Computed values

HSE06 run on trigonal Mo2Se10Sn2V (P-3m1, No. 164) finished: magnetization M = 0.08 μB per atom